Calculated properties

- amorphous Ta88Zr12 oxide: r2SCAN+rVV10 (remark: a learned potential made the glass) Cahill-Pohl lower limit to the thermal conductivity at 300 K 0.77 W/mK, high-temperature amorphous limit of thermal conductivity (Cahill–Pohl) 0.83 W/mK, longitudinal wave velocity 4.07 km s⁻¹, shear wave speed 2.25 km s⁻¹
- amorphous As28Sb6Te52Se14: r2SCAN+rVV10 (remark: a learned potential made the glass; its conductivities tend to be high) Cahill-Pohl lower limit to the thermal conductivity at 300 K 0.23 W/mK, high-temperature amorphous limit of thermal conductivity (Cahill–Pohl) 0.24 W/mK, longitudinal wave velocity 2.15 km s⁻¹, shear wave speed 1.13 km s⁻¹
- amorphous InTe (atomic ratio In:Te = 20:80): r2SCAN+rVV10 (remark: a learned potential made the glass; its conductivities tend to be high) Cahill-Pohl lower limit to the thermal conductivity at 300 K 0.24 W/mK, high-temperature amorphous limit of thermal conductivity (Cahill–Pohl) 0.24 W/mK, longitudinal wave velocity 2.26 km s⁻¹, shear wave speed 1.21 km s⁻¹
- amorphous Hf65Sc35 oxynitride with 50% N: r2SCAN+rVV10 (remark: a learned potential made the glass) Cahill-Pohl lower limit to the thermal conductivity at 300 K 0.98 W/mK, high-temperature amorphous limit of thermal conductivity (Cahill–Pohl) 1.1 W/mK, longitudinal wave velocity 5.31 km s⁻¹, shear wave speed 2.81 km s⁻¹
- amorphous Ge40Se39S21: r2SCAN+rVV10 (remark: a learned potential made the glass; its conductivities tend to be high) Cahill-Pohl lower limit to the thermal conductivity at 300 K 0.34 W/mK, high-temperature amorphous limit of thermal conductivity (Cahill–Pohl) 0.35 W/mK, longitudinal wave velocity 2.68 km s⁻¹, shear wave speed 1.50 km s⁻¹
- amorphous Al55Ge40Si5 oxide: r2SCAN+rVV10 (remark: a learned potential made the glass) Cahill-Pohl lower limit to the thermal conductivity at 300 K 1.1 W/mK, high-temperature amorphous limit of thermal conductivity (Cahill–Pohl) 1.3 W/mK, longitudinal wave velocity 5.96 km s⁻¹, shear wave speed 3.35 km s⁻¹
- amorphous In37Mg27Sn19W17 oxide: r2SCAN+rVV10 (remark: a learned potential made the glass) Cahill-Pohl lower limit to the thermal conductivity at 300 K 0.89 W/mK, high-temperature amorphous limit of thermal conductivity (Cahill–Pohl) 0.99 W/mK, longitudinal wave velocity 4.72 km s⁻¹, shear wave speed 2.46 km s⁻¹
- amorphous Ge–Te–Se (20 at.% Ge, 72 at.% Te and 8 at.% Se): r2SCAN+rVV10 (remark: a learned potential made the glass; its conductivities tend to be high) Cahill-Pohl lower limit to the thermal conductivity at 300 K 0.24 W/mK, high-temperature amorphous limit of thermal conductivity (Cahill–Pohl) 0.24 W/mK, longitudinal wave velocity 2.23 km s⁻¹, shear wave speed 1.21 km s⁻¹
- amorphous titanium zirconium oxide (Zr/(Ti+Zr) = 0.4): r2SCAN+rVV10 (remark: a learned potential made the glass) Cahill-Pohl lower limit to the thermal conductivity at 300 K 1.2 W/mK, high-temperature amorphous limit of thermal conductivity (Cahill–Pohl) 1.4 W/mK, longitudinal wave velocity 6.39 km s⁻¹, shear wave speed 3.29 km s⁻¹
- amorphous Ge50Sb20Te30: r2SCAN+rVV10 (remark: a learned potential made the glass; its conductivities tend to be high) Cahill-Pohl lower limit to the thermal conductivity at 300 K 0.35 W/mK, high-temperature amorphous limit of thermal conductivity (Cahill–Pohl) 0.36 W/mK, longitudinal wave velocity 2.91 km s⁻¹, shear wave speed 1.60 km s⁻¹
- amorphous Si–Sb–Te (20 at.% Si, 43 at.% Sb and 37 at.% Te): r2SCAN+rVV10 (remark: a learned potential made the glass; its conductivities tend to be high) Cahill-Pohl lower limit to the thermal conductivity at 300 K 0.28 W/mK, high-temperature amorphous limit of thermal conductivity (Cahill–Pohl) 0.28 W/mK, longitudinal wave velocity 2.45 km s⁻¹, shear wave speed 1.37 km s⁻¹
- amorphous As–Se (12 at.% As and 88 at.% Se): r2SCAN+rVV10 (remark: a learned potential made the glass; its conductivities tend to be high) Cahill-Pohl lower limit to the thermal conductivity at 300 K 0.23 W/mK, high-temperature amorphous limit of thermal conductivity (Cahill–Pohl) 0.23 W/mK, longitudinal wave velocity 2.01 km s⁻¹, shear wave speed 1.04 km s⁻¹
- amorphous ZnInGaSiOx (Zn:In:Ga:Si = 69:20:6:5): r2SCAN+rVV10 (remark: a learned potential made the glass) Cahill-Pohl lower limit to the thermal conductivity at 300 K 0.92 W/mK, high-temperature amorphous limit of thermal conductivity (Cahill–Pohl) 1.0 W/mK, longitudinal wave velocity 5.14 km s⁻¹, shear wave speed 2.46 km s⁻¹
- amorphous ScTiZrLaOx (Sc:Ti:Zr:La = 29:27:25:19): r2SCAN+rVV10 (remark: a learned potential made the glass) Cahill-Pohl lower limit to the thermal conductivity at 300 K 1.0 W/mK, high-temperature amorphous limit of thermal conductivity (Cahill–Pohl) 1.2 W/mK, longitudinal wave velocity 5.81 km s⁻¹, shear wave speed 2.95 km s⁻¹
- amorphous C64Si22N14 at 2.626 g/cm³: r2SCAN+rVV10 (remark: a learned potential made the glass) Cahill-Pohl lower limit to the thermal conductivity at 300 K 1.7 W/mK, high-temperature amorphous limit of thermal conductivity (Cahill–Pohl) 2.9 W/mK, longitudinal wave velocity 11.1 km s⁻¹, shear wave speed 6.44 km s⁻¹
- amorphous TaAlOx (Ta:Al = 65:35): r2SCAN+rVV10 (remark: a learned potential made the glass) Cahill-Pohl lower limit to the thermal conductivity at 300 K 0.85 W/mK, high-temperature amorphous limit of thermal conductivity (Cahill–Pohl) 0.92 W/mK, longitudinal wave velocity 4.38 km s⁻¹, shear wave speed 2.43 km s⁻¹
- amorphous Si2B3 (2.282 g/cm3): r2SCAN+rVV10 (remark: a learned potential made the glass) Cahill-Pohl lower limit to the thermal conductivity at 300 K 1.4 W/mK, high-temperature amorphous limit of thermal conductivity (Cahill–Pohl) 2.0 W/mK, longitudinal wave velocity 9.18 km s⁻¹, shear wave speed 5.50 km s⁻¹
- amorphous Al50Bi50 oxide: r2SCAN+rVV10 (remark: a learned potential made the glass) Cahill-Pohl lower limit to the thermal conductivity at 300 K 0.69 W/mK, high-temperature amorphous limit of thermal conductivity (Cahill–Pohl) 0.73 W/mK, longitudinal wave velocity 3.73 km s⁻¹, shear wave speed 2.08 km s⁻¹
- amorphous C:H (44 at.% H, 1.779 g/cm3): r2SCAN+rVV10 (remark: a learned potential made the glass) Cahill-Pohl lower limit to the thermal conductivity at 300 K 1.8 W/mK, high-temperature amorphous limit of thermal conductivity (Cahill–Pohl) 2.9 W/mK, longitudinal wave velocity 8.98 km s⁻¹, shear wave speed 4.74 km s⁻¹
- amorphous As–Te (41 at.% As and 59 at.% Te): r2SCAN+rVV10 (remark: a learned potential made the glass; its conductivities tend to be high) Cahill-Pohl lower limit to the thermal conductivity at 300 K 0.25 W/mK, high-temperature amorphous limit of thermal conductivity (Cahill–Pohl) 0.25 W/mK, longitudinal wave velocity 2.22 km s⁻¹, shear wave speed 1.19 km s⁻¹
- amorphous LaTiSiOx (La:Ti:Si = 39:37:24): r2SCAN+rVV10 (remark: a learned potential made the glass) Cahill-Pohl lower limit to the thermal conductivity at 300 K 0.92 W/mK, high-temperature amorphous limit of thermal conductivity (Cahill–Pohl) 1.0 W/mK, longitudinal wave velocity 5.20 km s⁻¹, shear wave speed 2.70 km s⁻¹
- amorphous Si-Zr-O-N (cation ratio Si:Zr = 89:11, N/(N+O) = 0.2): r2SCAN+rVV10 (remark: a learned potential made the glass) Cahill-Pohl lower limit to the thermal conductivity at 300 K 1.1 W/mK, high-temperature amorphous limit of thermal conductivity (Cahill–Pohl) 1.4 W/mK, longitudinal wave velocity 6.46 km s⁻¹, shear wave speed 3.72 km s⁻¹
- amorphous TaBiHfTiOx (Ta:Bi:Hf:Ti = 47:19:18:16): r2SCAN+rVV10 (remark: a learned potential made the glass) Cahill-Pohl lower limit to the thermal conductivity at 300 K 0.77 W/mK, high-temperature amorphous limit of thermal conductivity (Cahill–Pohl) 0.82 W/mK, longitudinal wave velocity 4.03 km s⁻¹, shear wave speed 2.22 km s⁻¹
- amorphous SiO2-Na2O (27.8 mol% Na2O, balance SiO2): r2SCAN+rVV10 (remark: a learned potential made the glass) Cahill-Pohl lower limit to the thermal conductivity at 300 K 0.96 W/mK, high-temperature amorphous limit of thermal conductivity (Cahill–Pohl) 1.1 W/mK, longitudinal wave velocity 5.09 km s⁻¹, shear wave speed 3.01 km s⁻¹
- amorphous Bi49Ti31Nb20 oxide: r2SCAN+rVV10 (remark: a learned potential made the glass) Cahill-Pohl lower limit to the thermal conductivity at 300 K 0.70 W/mK, high-temperature amorphous limit of thermal conductivity (Cahill–Pohl) 0.74 W/mK, longitudinal wave velocity 3.79 km s⁻¹, shear wave speed 2.03 km s⁻¹
- an amorphous solid of 25.8% H, 43.4% N, 30.8% Si by atoms, at 2.3 g/cm³: r2SCAN+rVV10 (remark: a learned potential made the glass) Cahill-Pohl lower limit to the thermal conductivity at 300 K 1.5 W/mK, high-temperature amorphous limit of thermal conductivity (Cahill–Pohl) 2.0 W/mK, longitudinal wave velocity 8.15 km s⁻¹, shear wave speed 4.87 km s⁻¹
- amorphous Sn-Zn-In-O (cation ratio Sn:Zn:In = 56:23:21): r2SCAN+rVV10 (remark: a learned potential made the glass) Cahill-Pohl lower limit to the thermal conductivity at 300 K 0.92 W/mK, high-temperature amorphous limit of thermal conductivity (Cahill–Pohl) 1.0 W/mK, longitudinal wave velocity 5.05 km s⁻¹, shear wave speed 2.57 km s⁻¹
- amorphous Ge–Sb–Se (9 at.% Ge, 16 at.% Sb and 75 at.% Se): r2SCAN+rVV10 (remark: a learned potential made the glass; its conductivities tend to be high) Cahill-Pohl lower limit to the thermal conductivity at 300 K 0.25 W/mK, high-temperature amorphous limit of thermal conductivity (Cahill–Pohl) 0.26 W/mK, longitudinal wave velocity 2.16 km s⁻¹, shear wave speed 1.16 km s⁻¹
- amorphous Ge–As–Te–Se (24 at.% Ge, 31 at.% As, 8 at.% Te and 37 at.% Se): r2SCAN+rVV10 (remark: a learned potential made the glass; its conductivities tend to be high) Cahill-Pohl lower limit to the thermal conductivity at 300 K 0.30 W/mK, high-temperature amorphous limit of thermal conductivity (Cahill–Pohl) 0.31 W/mK, longitudinal wave velocity 2.45 km s⁻¹, shear wave speed 1.36 km s⁻¹
- amorphous silicon (2.262 g/cm3): r2SCAN+rVV10 (remark: a learned potential made the glass) Cahill-Pohl lower limit to the thermal conductivity at 300 K 1.0 W/mK, high-temperature amorphous limit of thermal conductivity (Cahill–Pohl) 1.3 W/mK, longitudinal wave velocity 7.86 km s⁻¹, shear wave speed 4.64 km s⁻¹
- amorphous Ge–As–Sb–Se (31 at.% Ge, 11 at.% As, 16 at.% Sb and 42 at.% Se): r2SCAN+rVV10 (remark: a learned potential made the glass; its conductivities tend to be high) Cahill-Pohl lower limit to the thermal conductivity at 300 K 0.33 W/mK, high-temperature amorphous limit of thermal conductivity (Cahill–Pohl) 0.34 W/mK, longitudinal wave velocity 2.65 km s⁻¹, shear wave speed 1.49 km s⁻¹
- amorphous Si83N17 at 2.543 g/cm³: r2SCAN+rVV10 (remark: a learned potential made the glass) Cahill-Pohl lower limit to the thermal conductivity at 300 K 1.2 W/mK, high-temperature amorphous limit of thermal conductivity (Cahill–Pohl) 1.5 W/mK, longitudinal wave velocity 8.09 km s⁻¹, shear wave speed 4.52 km s⁻¹